DFT results

1. triclinic gallia (P-1), neutral vacancy on the O sublattice (V_O) (site 1 of 3), Ga-rich limit, 30-atom supercell: PET-OMat-S (machine-learned potential) ΔEf 0.80 eV
2. cubic Mn₆FeCu (Pm-3), neutral Fe antisite on the Cu site (Fe_Cu), 32 atoms per supercell, pure elements as reference: GGA-PBE (remark: doubtful) ΔEf -0.48 eV
3. cubic MgAl₂ (Fd-3m), neutral vacancy on the Mg sublattice (V_Mg), Mg-rich limit, 48-atom supercell: GGA-PBEsol ΔEf 1.36 eV
4. trigonal SnGe₃ (P3m1), neutral vacancy on the Sn sublattice (V_Sn) (next to 1 Ge and 3 Sn), Sn-rich limit, 36-atom supercell: DFT-LDA (remark: doubtful: it includes the strain energy of another functional's geometry) ΔEf 0.95 eV
5. open-framework Si (Si24) (Cmcm), neutral Si vacancy (site 2 of 3), 36-atom cell, from the pure elements: r²SCAN (remark: doubtful: it includes the strain energy of another functional's geometry) ΔEf 4.32 eV
6. cubic Si₄C₃Ge (P-43m), neutral vacancy on the Ge sublattice (V_Ge), 64 atoms per supercell, pure elements as reference: GGA-PBE (remark: doubtful) ΔEf 0.34 eV
7. trigonal YSc₂N₃ (P-3m1), neutral Y antisite on the Sc site (Y_Sc) (site 2 of 3), 36 atoms per supercell, pure elements as reference: GGA-PBE ΔEf 0.68 eV
8. tetragonal PdAuAg₆ (P4/mmm), neutral Pd antisite on the Au site (Pd_Au), 32 atoms per supercell, pure elements as reference: GGA-PBEsol ΔEf -0.03 eV